Computed values

Within r²SCAN+U, CoVO4 (Cmcm) (element: Li) is found to have a mean voltage of filling it with Li of 4.08 V and a capacity on filling it with Li of 148 mAh/g.